{"compound": "rutile vanadium dioxide", "method": "WC", "remark": "doubtful: it includes the strain energy of another functional's geometry", "formation enthalpy [eV/atom]": -2.44, "expt.": "formation enthalpy -713 kJ/mol (tetragonal)"}
{"compound": "KLiTa2O6", "space_group": "Cmmm", "method": "PBEsol", "remark": "doubtful: it includes the strain energy of another functional's geometry", "formation enthalpy [eV/atom]": -2.85}
{"compound": "Sr2RuSnO6", "space_group": "P4/mcc", "method": "PBEsol", "formation enthalpy [eV/atom]": -2.08}
{"compound": "Mn4InAlC2", "space_group": "P-6m2", "method": "PET-OMat-S (machine-learned potential)", "formation enthalpy [eV/atom]": -0.14}